First-principles data

Task: estimate the GAM result for MgYAg₆ (space group C2/m, monoclinic).
Answer: DOS near EF (about ±0.4 eV) 0.392 states/eV per atom

Task: estimate the r²SCAN+SOC result for a titanium atom occupying a calcium lattice site (Ti_{Ca}) (11-fold site) in Ca₂AuGe₂ (space group C2/m, monoclinic) (1/12 substitution).
Answer: DOS near EF (about ±0.4 eV) 0.296 states/eV per atom

Task: estimate the HSE12 result for a lanthanum atom occupying an yttrium lattice site (La_{Y}) in YMnNi₄ (space group F4̄3m, cubic) (1/4 substitution).
Answer: DOS near EF (about ±0.4 eV) 0.373 states/eV per atom, spin polarization near EF -28.85 %, total spin moment ms of the cell 24.59 μB and maximum local spin moment 4.451 μB

Q: What does PBEsol give for a neutral vacant zirconium site (Va_{Zr}) (9-fold site) in ZrRuSi (space group Cc, monoclinic) (supercell size: 36 atoms)?
A: The DOS near EF (about ±0.4 eV) is 0.428 states/eV per atom.

Q: What does r2SCAN give for ordered CdPtSi₀.₅Ge₀.₅ (space group Pmc2₁, orthorhombic)?
A: The DOS near EF (about ±0.4 eV) is 0.305 states/eV per atom and the alloy formation enthalpy from the Pnma parent compounds CdPtSi and CdPtGe is -0.814 meV per atom.

Task: estimate the PBEsol result for a sulfur atom occupying a chlorine lattice site (S_{Cl}) in La₃Ga₄Cl (space group I4/mcm, tetragonal) (1/4 substitution).
Answer: DOS near EF (about ±0.4 eV) 0.397 states/eV per atom

Q: What does PBEsol give for TiNb₂Mo₅ (space group I4/mmm, tetragonal)?
A: The DOS near EF (about ±0.4 eV) is 0.764 states/eV per atom.

Q: What does r²SCAN+SOC give for a tantalum atom occupying a zirconium lattice site (Ta_{Zr}) in Zr₂NiZn₃ (space group P6₃/mmc, hexagonal) (1/12 substitution)?
A: The DOS near EF (about ±0.4 eV) is 0.812 states/eV per atom.

Task: estimate the r2SCAN result for ScTi7In2C4P2 (space group P3m1) (middle pair).
Answer: DOS near EF (about ±0.4 eV) 0.467 states/eV per atom

Q: What does HSE06 give for a neutral vacant arsenic site (Va_{As}) in Cr₃As (space group Pm3̄n, cubic) (supercell size: 32 atoms)?
A: The DOS near EF (about ±0.4 eV) is 0.578 states/eV per atom.

Q: What does r2SCAN give for a molybdenum atom occupying a vanadium lattice site (Mo_{V}) in VW (space group Pm3̄m, cubic) (1/16 substitution)?
A: The DOS near EF (about ±0.4 eV) is 0.824 states/eV per atom.

Q: What does PBEsol give for a neutral vacant tungsten site (Va_{W}) in Ta₄Nb₃W (space group P4/mmm, tetragonal) (supercell size: 32 atoms)?
A: The DOS near EF (about ±0.4 eV) is 1.224 states/eV per atom.

Q: What does LDA give for Fe₂Ru₃Co₄Ni (space group Pm, monoclinic)?
A: The DOS near EF (about ±0.4 eV) is 1.404 states/eV per atom, the spin polarization near EF is -4.07 % and the maximum local spin moment is 2.228 μB.

Q: What does WC give for BaSrAgB₂S₆ (space group Cm, monoclinic)?
A: The DOS near EF (about ±0.4 eV) is 0.145 states/eV per atom.

Task: estimate the r²SCAN+D3(BJ) result for Te substituting for Se (next to 3 Y) in La3Y2Se6 (space group C2/m) (1 in 18).
Answer: DOS near EF (about ±0.4 eV) 0.333 states/eV per atom

Task: estimate the LDA result for Cd5Sn3Se8 (space group R-3m).
Answer: DOS near EF (about ±0.4 eV) 0.162 states/eV per atom

Task: estimate the PBEsol result for BaAu₃Si (space group C2/m, monoclinic).
Answer: DOS near EF (about ±0.4 eV) 0.415 states/eV per atom

Q: What does rev-vdW-DF2 give for Ba₂PtAs₂ (space group C2/m, monoclinic)?
A: The DOS near EF (about ±0.4 eV) is 0.451 states/eV per atom.

Q: What does HSE06 give for an indium atom occupying a germanium lattice site (In_{Ge}) in GeSi₁₂C (space group R3m, rhombohedral) (1/4 substitution)?
A: The DOS near EF (about ±0.4 eV) is 0.055 states/eV per atom.

Task: estimate the HSEsol result for a neutral In-on-Al antisite (site 4 of 4) in In2Al2N3Sb (space group Pm) (32-atom cell).
Answer: DOS near EF (about ±0.4 eV) 0.102 states/eV per atom

Q: What does PBEsol give for a neutral Cu vacancy (12-fold site) in Cu2Si (space group P-62m) (27-atom cell)?
A: The DOS near EF (about ±0.4 eV) is 0.267 states/eV per atom.

Q: What does r2SCAN give for Ru₂Rh (space group P3̄m1, trigonal)?
A: The DOS near EF (about ±0.4 eV) is 0.994 states/eV per atom.

Task: estimate the HISS result for a tellurium atom occupying a selenium lattice site (Te_{Se}) in Y₄AsP₂Se (space group P2/m, monoclinic) (1/4 substitution).
Answer: DOS near EF (about ±0.4 eV) 0.198 states/eV per atom

Q: What does vdW-DF-cx give for neutral antisite arsenic on the niobium sublattice (As_{Nb}) in Nb₄CoAs (space group P4/mcc, tetragonal) (supercell size: 24 atoms)?
A: The DOS near EF (about ±0.4 eV) is 0.828 states/eV per atom.

Q: What does PBEsol give for YbAgSe₂ (space group P2₁2₁2₁, orthorhombic) (remark: doubtful: two programs disagree under PBEsol)?
A: The DOS near EF (about ±0.4 eV) is 2.967 states/eV per atom.

Q: What does OFR2 give for TiNbGaC (space group P3̄m1, trigonal)?
A: The DOS near EF (about ±0.4 eV) is 0.348 states/eV per atom.

Q: What does r2SCAN give for a titanium atom occupying a tungsten lattice site (Ti_{W}) in HfTaW₂Si₂ (space group Fmm2, orthorhombic) (with 8.33% titanium)?
A: The DOS near EF (about ±0.4 eV) is 0.615 states/eV per atom.

Task: estimate the HSE06 result for an arsenic atom occupying a silicon lattice site (As_{Si}) (site 2 of 2) in CaSi₃ (space group I4/mmm, tetragonal) (1/48 substitution).
Answer: DOS near EF (about ±0.4 eV) 0.277 states/eV per atom

Q: What does BEEF-vdW give for an iron atom occupying an iridium lattice site (Fe_{Ir}) (site 1 of 2) in Sc₂Ir₃Rh₃B₄ (space group P2/m, monoclinic) (1/6 substitution)?
A: The DOS near EF (about ±0.4 eV) is 0.427 states/eV per atom.

Q: What does HSE06 give for Rb substituting for Ba in BaAuGe (space group P63/mmc) (12.5% Rb)?
A: The DOS near EF (about ±0.4 eV) is 0.558 states/eV per atom.

Q: What does HSE06 give for AgCu₇ (space group Cmmm, orthorhombic)?
A: The DOS near EF (about ±0.4 eV) is 0.220 states/eV per atom.

Q: What does PBEsol give for a neutral vacant manganese site (Va_{Mn}) in RbMnP (space group P4/nmm, tetragonal) (supercell size: 24 atoms) (remark: doubtful: the run may have ended in a false, metastable or unconverged electronic or spin state)?
A: The DOS near EF (about ±0.4 eV) is 0.703 states/eV per atom, the spin polarization near EF is -24.91 %, the total spin moment ms of the cell is 10.5 μB and the maximum local spin moment is 2.335 μB.